Simulation summary

- LuNiGa2 (space group Cmcm): PET-OMat-S (machine-learned potential) formation energy -0.64 eV atom⁻¹
- intermetallic FeNiZn2 (space group P4/mmm): vdW-DF2 (remark: doubtful: it includes the strain energy of another functional's geometry) formation energy 0.01 eV atom⁻¹
- intermetallic YScAu2Ga2 (space group P-3m1): optB88-vdW (remark: doubtful: it includes the strain energy of another functional's geometry) formation energy -0.82 eV atom⁻¹
- intermetallic MgNiIn (space group Pnma): DFT (PBEsol) formation energy -0.18 eV atom⁻¹
- Cr12Ga2Sn (space group I4/m): DFT-LDA (remark: doubtful: it includes the strain energy of another functional's geometry) formation energy 0.07 eV atom⁻¹
- intermetallic Mg3Y3Cu2Ga (space group P-62m): HSE06 hybrid DFT (remark: doubtful: it includes the strain energy of another functional's geometry) formation energy -0.30 eV atom⁻¹
- Ag2SiTe3 (space group Cmc21): HSE06 hybrid DFT formation energy -0.17 eV atom⁻¹
- Sr2OTe (space group Cmcm): r2SCAN+D4 (remark: doubtful: it includes the strain energy of another functional's geometry) formation energy -2.45 eV atom⁻¹
- intermetallic Co5Ni4Cu2Ag (space group Cm): MACE-MPA-0 (machine-learned potential) formation energy 0.14 eV atom⁻¹
- SrScSb (space group P4/nmm): PET-OMat-S (machine-learned potential) formation energy -0.77 eV atom⁻¹
- Zr2WTiTe8 (space group C2/m), sheet, 1 layer: PET-OMat-S (machine-learned potential) (remark: doubtful: it includes the strain energy of another functional's geometry) formation energy -0.56 eV atom⁻¹
- AgGeSeS2 (space group C2/m): OFR2 (remark: doubtful: it includes the strain energy of another functional's geometry) formation energy -0.20 eV atom⁻¹
- ordered ZnTe0.25Se0.75 (space group R-3m): DFT-LDA (remark: doubtful: it includes the strain energy of another functional's geometry) formation energy -0.48 eV atom⁻¹
- HfWC (hafnium tungsten carbide) (space group P31m): LAK (remark: doubtful: it includes the strain energy of another functional's geometry) formation energy -0.42 eV atom⁻¹
- Mg2ZnV2O8 (magnesium zinc vanadium oxide) (space group C2/m): SOGGA11 formation energy -2.00 eV atom⁻¹
- strontium hexafluorogermanate (space group Fm-3m): r2SCAN+rVV10 formation energy -3.32 eV atom⁻¹
- Cu2InAlTe4 (space group I-42m): PET-OMat-S (machine-learned potential) formation energy -0.31 eV atom⁻¹
- Ba3Zr2PbO9 (barium zirconium lead oxide) (space group P-3m1): SCAN formation energy -3.12 eV atom⁻¹
- CeCuOTe (space group P4/nmm): optPBE-vdW (remark: doubtful: it includes the strain energy of another functional's geometry) formation energy -1.86 eV atom⁻¹
- InAlTe2S (space group Cm): PBEsol+D3 (remark: doubtful: it includes the strain energy of another functional's geometry) formation energy -0.45 eV atom⁻¹
- intermetallic BaZn3Ga (space group I4mm): r2SCAN meta-GGA formation energy -0.29 eV atom⁻¹
- ordered Hg0.25Zn0.75Se0.75Te0.25 (space group Pm): DFT-LDA formation energy -0.38 eV atom⁻¹
- Zr3TaSe8 (zirconium tantalum selenide) (space group C2/m): optB88-vdW (remark: doubtful: it includes the strain energy of another functional's geometry) formation energy -1.25 eV atom⁻¹
- La8CoPd3 (space group R-3m): SOGGA formation energy -0.27 eV atom⁻¹
- FeNbGe2 (iron niobium germanide) (space group P4/nmm): HSE06 hybrid DFT (remark: doubtful: it includes the strain energy of another functional's geometry) formation energy -0.35 eV atom⁻¹
- Mg3Y3PtCu2 (space group P-62m): DFT-LDA (remark: doubtful: it includes the strain energy of another functional's geometry) formation energy -0.42 eV atom⁻¹
- Ti6GeSi2 (space group P-62m): PET-OMat-S (machine-learned potential) formation energy -0.64 eV atom⁻¹
- RuOs2P12 (ruthenium osmium phosphide) (space group P-1): DFT-LDA (remark: doubtful: it includes the strain energy of another functional's geometry) formation energy -0.48 eV atom⁻¹
- Te2As2S (space group R-3m), two-dimensional structure, 1 layer: PET-OMat-S+D3(BJ) (machine-learned potential) formation energy -0.02 eV atom⁻¹
- Sc8Te3Se9 (space group C2): HSE06 hybrid DFT formation energy -1.83 eV atom⁻¹
- CaIr2GaSi (calcium iridium gallium silicide) (space group P4/nmm): r2SCAN+SOC formation energy -0.87 eV atom⁻¹
- SrLaAgIn (space group F-43m): vdW-DF (remark: doubtful: it includes the strain energy of another functional's geometry) formation energy -0.43 eV atom⁻¹